1. gaseous Si(SiH3), name: (silyl)silicon: ωB97M-V//ωB97X-D3(BJ) ground-state spin multiplicity 2